{"compound": "1L SnS on a NbS2 electrode", "method": "r2SCAN+rVV10", "unrelaxed work of separation [J/m²]": 0.483, "spacing [Å]": 2.85, "work function of the contact [eV]": 6.28, "change of vacuum level on adding the sheet [eV]": -1.29}
{"compound": "trigonal Ba2LaN2Br", "space_group": "P-3m1, trigonal", "method": "r2SCAN+rVV10", "mass that the first step takes up as Mg [%]": 7.0}